| Crystal | Case | Functional | Remark | Activation energy relative to the separately adsorbed reactants [eV] |
|---|---|---|---|---|
| H* transfer to an acac ligand of Ru(acac)2* giving Ru(acac)* + Hacac* on Ru(10-11) | Hacac: acetylacetone (enol), acac: acetylacetonate | RPBE//rev-vdW-DF2 | only an estimate, as no saddle converged | 1.65 |
| surface reaction MoO2F2* + Zn* ⟶ MoO2F* + ZnF* on the Mo(110) slab | - | r2SCAN+rVV10//rev-vdW-DF2 | the same calculation in rev-vdW-DF2 missed its lab check; the saddle is only one stage's, and another may be higher; a lower path, on which other bonds change too, may exist; the barrier may be too low, as DFT didn't follow the whole path; DFT didn't follow the whole path | 0.87 |
| reaction Rh(hfac)(CO)2* + O* → Rh(hfac)(CO)* + CO2* on Rh(111) | hfac: hexafluoroacetylacetonate | rev-vdW-DF2 | this method missed its lab check; the saddle is only one stage's, and another may be higher; DFT didn't follow the whole path | 1.37 |